Calculated properties

| formula | method | remark | result |
|---|---|---|---|
| an O vacancy holding two H in amorphous In-Ga-Zn oxide (In:Ga:Zn = 1:1:2) | HSE06 (relaxed in HSE06) | a learned potential made the glass; not checked against measurements; the RPA puts such levels lower in energy | SD of the (+2/0) CTL over sites 0.22 eV; site-to-site variation (standard deviation) of the +2/0 level, after any energetically favorable hop at each charge 0.25 eV |
| V_OH defect (one H inside an O vacancy) in a-In-Ga-Zn-O with In:Ga:Zn = 10:1:1 | DD-PBE0 | a learned potential made the glass; not checked against measurements; leaves out sites that trap nothing; some of its traps are shallow in r2SCAN, and may ionise in a larger cell | SD of the (+1/-1) CTL over sites 0.35 eV; site-to-site variation (standard deviation) of the +1/-1 level, after any energetically favorable hop at each charge 0.31 eV |
| low-density a-InGaZnO₄ containing one V_O, ρ = 5.53 g cm⁻³ | HSE06 (relaxed in HSE06) | a learned potential made the glass; not checked against measurements; the RPA puts such levels lower in energy; some of its traps are shallow in r2SCAN, and may ionise in a larger cell | SD of the (+2/0) CTL over sites 0.27 eV; site-to-site variation (standard deviation) of the +2/0 level, after any energetically favorable hop at each charge 0.28 eV; inter-site standard deviation of the ε(+2/0) transition level, same-site charge states 0.29 eV |
| interstitial H in amorphous In-Ga-Zn oxide (In:Ga:Zn = 3:1:1) | r2SCAN meta-GGA | a learned potential made the glass; not checked against measurements; the RPA puts such levels lower in energy; some of its traps are shallow in r2SCAN, and may ionise in a larger cell | SD of the (+1/-1) CTL over sites 0.19 eV; site-to-site variation (standard deviation) of the +1/-1 level, after any energetically favorable hop at each charge 0.19 eV |
| an O vacancy holding one H in amorphous In-Ga-Zn oxide (In:Ga:Zn = 2:3:1) | HISS | a learned potential made the glass; not checked against measurements; some of its traps are shallow in r2SCAN, and may ionise in a larger cell | SD of the (+1/-1) CTL over sites 0.27 eV; site-to-site variation (standard deviation) of the +1/-1 level, after any energetically favorable hop at each charge 0.24 eV |
| substitutional N at the O site in a-InGaZnO with In:Ga:Zn = 1:1:4 | r2SCAN meta-GGA | a learned potential made the glass; not checked against measurements, and a related check on crystals missed | SD of the (+1/-1) CTL over sites 0.16 eV; intersite standard deviation of the height of the (+1/-1) level above the top of the valence band 0.15 eV |
| hydrogen interstitial (H_i) in amorphous Ga-Zn oxide with Ga:Zn = 5:1 | DD-PBE0 | a learned potential made the glass; not checked against measurements; some of its traps are shallow in r2SCAN, and may ionise in a larger cell | SD of the (+1/-1) CTL over sites 0.17 eV; site-to-site variation (standard deviation) of the +1/-1 level, after any energetically favorable hop at each charge 0.17 eV |
| interstitial O in amorphous In-Ga oxide (In:Ga = 3:1) | DD-PBE0 | a learned potential made the glass; not checked against measurements, and a related check on crystals missed | SD of the (0/-2) CTL over sites 0.15 eV; intersite standard deviation of the height of the (0/-2) level above the top of the valence band 0.12 eV |
| N_O in amorphous In-Zn oxide (In:Zn = 5:1) | HISS | a learned potential made the glass; not checked against measurements, and a related check on crystals missed | SD of the (+1/-1) CTL over sites 0.33 eV; intersite standard deviation of the height of the (+1/-1) level above the top of the valence band 0.41 eV |
| amorphous indium gallium zinc oxide (In:Ga:Zn = 1:3:2 in atomic ratio) with interstitial hydrogen | DD-PBE0 | a learned potential made the glass; not checked against measurements; some of its traps are shallow in r2SCAN, and may ionise in a larger cell | SD of the (+1/-1) CTL over sites 0.17 eV; site-to-site variation (standard deviation) of the +1/-1 level, after any energetically favorable hop at each charge 0.17 eV |
| hydrogen interstitial (H_i) in amorphous In-Ga oxide with In:Ga = 1:2 | HSE06 (relaxed in HSE06) | a learned potential made the glass; not checked against measurements; the RPA puts such levels lower in energy; some of its traps are shallow in r2SCAN, and may ionise in a larger cell | SD of the (+1/-1) CTL over sites 0.22 eV; site-to-site variation (standard deviation) of the +1/-1 level, after any energetically favorable hop at each charge 0.22 eV |
| an O vacancy holding two H in amorphous In-Ga oxide (In:Ga = 2:1) | DD-PBE0 | a learned potential made the glass; not checked against measurements | SD of the (+2/0) CTL over sites 0.16 eV; site-to-site variation (standard deviation) of the +2/0 level, after any energetically favorable hop at each charge 0.19 eV |
| oxygen vacancy in amorphous In–Ga–Zn–O (In:Ga:Zn = 3:2:1) | HISS | a learned potential made the glass; not checked against measurements; some of its traps are shallow in r2SCAN, and may ionise in a larger cell | SD of the (+2/0) CTL over sites 0.31 eV; site-to-site variation (standard deviation) of the +2/0 level, after any energetically favorable hop at each charge 0.33 eV; inter-site standard deviation of the ε(+2/0) transition level, same-site charge states 0.28 eV |